crystal, system, theory, remark, result
Si(110) with adsorbed H covering the rest of the surface, "band of the Si-Cl stretch of Cl bonded to Si (mixed with the motion of the slab's own bonds; one mode per cell) at the reacting site before the step Cl* + H* → HCl(g) (at two bonded surface atoms (Si-Cl and Si-H)), slab model with a cell area of 1.3 nm²", PBEsol, -, harmonic wavenumber 500 cm-1
monoclinic HfO2, "pair made of H at an interstitial site and a Zr-for-Hf substitution, charge -1, C1 symmetry, local vibrational mode: the 3rd highest of 3", HSE06 at r²SCAN's lattice, -, harmonic wavenumber 990 cm-1
hydroxylated α-Al2O3(0001) with a bridging OH density of 15.3 nm⁻², "band of the Mo-O stretch of O bonded to Al and Mo (mixed with the bend of OH bonded to Mo; one mode per cell) at the reacting site after the step O-MoF5* + H2O → O-MoF4(OH)* + HF (earlier: MoF6 binds at O-H and loses F as HF), slab model with a cell area of 1.4 nm²", rev-vdW-DF2, such values missed their lab check in r2SCAN+rVV10; the product may have lower forms, harmonic wavenumber 857 cm-1
amorphous SiO2 with 4.1 OH per nm², "gain peak (mostly the O-H stretch of OH bonded to Si) in the infrared difference spectrum (after less before, reacting groups only, field normal to the surface, 20 cm-1 line width) of the step O-H* + O-MoCl4* → (O)2MoCl3* + HCl (earlier: MoCl5 binds at O-H and loses Cl as HCl), 1.5 nm² cell", r²SCAN+rVV10, "such values missed their lab check in r2SCAN+rVV10; one small patch, and a learned potential made the glass; the product may have lower forms", harmonic wavenumber 3826 cm-1
β-Si3N4(0001) surface terminated with 6.0 NH2 and 6.0 NH per nm², "band of the antisymmetric N-H stretch of weakly hydrogen-bonded NH2 bonded to Si (3 modes per cell) at the reacting site before the step N-H* + Si(nPr)Cl3 → N-Si(nPr)Cl2* + HCl, slab model with a cell area of 1.5 nm²", r²SCAN+rVV10, such values missed their lab check in r2SCAN+rVV10, harmonic wavenumber (intensity-weighted mean) 3600 cm-1; harmonic wavenumber with D in place of H 2654 cm-1
"amorphous Si2N2O at surface coverages of 1.7 nm⁻² for NH2, 3.4 nm⁻² for OH and 3.4 nm⁻² for NH", "band of the bend of OH bonded to Si (mixed with the rock of NH2 bonded to Si; the 3rd highest in wavenumber of 3 such; one mode per cell), slab model with a cell area of 1.2 nm²", r²SCAN+rVV10, "such values missed their lab check in r2SCAN+rVV10; one small patch, and a learned potential made the glass", harmonic wavenumber 851 cm-1
pristine Ru(0001) slab, "band of the C-H stretch of CH3 bonded to N (the highest in wavenumber of 5 such; one mode per cell) at the reacting site after the step Hf(NMe2)4 → Hf(NMe2)3* + NMe2*, slab model with a cell area of 1.0 nm²", rev-vdW-DF2, such values missed their lab check in r2SCAN+rVV10; the product may have lower forms, harmonic wavenumber 3029 cm-1
4H-SiC, "pair made of a C interstitial and antisite C on the Si sublattice, 4H polytype, charge +1, Cs symmetry, local vibrational mode: the highest of 7, shared by the defect's C and C", HSE06 at r²SCAN's lattice, -, harmonic wavenumber 1443 cm-1
AlN(10-10) with 1 ML NH2 atop surface Al and 1 ML H atop surface N (one per site), "band of the symmetric N-H stretch of weakly hydrogen-bonded NH2 bonded to Al (6 modes per cell) at the reacting site before the step N-H* + HfCl4 → N-HfCl3* + HCl, slab model with a cell area of 0.9 nm²", r²SCAN+rVV10, -, harmonic wavenumber (intensity-weighted mean) 3444 cm-1; harmonic wavenumber with D in place of H 2496 cm-1
cubic In2O3, "pair made of an O interstitial and H at an interstitial site, charge -1, C3 symmetry, local vibrational mode: the 3rd highest of 5, 2-fold degenerate", RPBE at r²SCAN's lattice, "its lab check passed, but had no case like this", harmonic wavenumber 709 cm-1
"zinc-blende ZnS(110), with one H2S for each top Zn, a third of them split into SH and H", "band of the wag of SH2 bonded to Zn (the lower in wavenumber of 2 such; 3 modes per cell), 1.2 nm² cell", rev-vdW-DF2, -, harmonic wavenumber (intensity-weighted mean) 510 cm-1